First-principles data

Al8Cr4Ca (space group #139) by r2SCAN → largest local moment 3.01 μ_B, magnetization 0.00 T, absolute DOS spin polarization at EF 0.0 %, energetic preference for ferromagnetism over the lowest-lying alternative ordering -419 meV per magnetic atom
V2PbBaO6 (space group #107) by r2SCAN+U → modulus of rigidity (G) 39.9 GPa, tensile modulus 98.9 GPa
Li4Ta5Os5Al2 (space group I-42m) by PBE → volume 15 Å³/atom
Au3Tl2CsTe3 (space group #167), nonmagnetic calculation by r2SCAN+rVV10 → volume 33 Å³/atom